## α-cristobalite SiO2(101) with 4.9 single silanols per nm², band of the O-H stretch of OH bonded to Hf (the highest in wavenumber of 3 such; one mode per cell) at the reacting site before the step Hf-O-H* + SiH(NMe2)3 → Hf-O-SiH(NMe2)2* + HNMe2 (earlier: HfCl4 binds at O-H and loses Cl as HCl, then H2O replaces the grafted group's Cl with OH, releasing HCl (three times)), 1.6 nm² cell
DFT-PBEsol results
remark: not checked against measurements
infrared intensity (per cell, field normal to the surface): 110 km/mol